First-principles data

compound & case & functional & remark & shortest distance from the molecule's Mo to an inhibitor's H [Å] & h(Mo) of the precursor above the uppermost heavy atom of the unperturbed layer [Å] & Bader charge of the adsorbate [e] \\
\hline
clean (100) surface of TiN & MoO2Cl2 adsorbed on a full inhibitor layer of isopropanol (bound by iPrOH → C3H7O* + ½ H2; 5.0 per nm²), 1.78 nm² cell & r2SCAN+rVV10 & its electronic state is in doubt; the adsorbed precursor is ionized, so this holds only at about one per cell & 3.08 & 2.3 & -0.57 \\